First-principles data

[r2SCAN+rVV10] ferroelectric o-phase (Pca21) ZrO2 (111) layer between two grounded Ru (0001) contacts, 6 cation planes thick, hcp Ru strained to fit the film, abrupt single-domain model, polarization counted from cubic fluorite, with 1 O added for each outermost cation at its top interface (remark: not checked against measurements; such voltages were far off in lab checks, mostly with the wrong sign): internal bias voltage at zero displacement field (top minus bottom electron barrier height) = 0.54 V